Simulation summary

WMoTe4 in C2/m, +0.8% strain applied along the [001] axis by rev-vdW-DF2 → strain energy per atom 0.577 meV per atom, uniaxial stress σ (positive in tension) 0.945 GPa
MnFeNi6 in P4/mmm, (001)-plane biaxial strain: -0.8% by PET-OMat-S (machine-learned potential) → strain energy per atom 1.058 meV per atom, direction-averaged in-plane stress σip (positive for tension) -1.926 GPa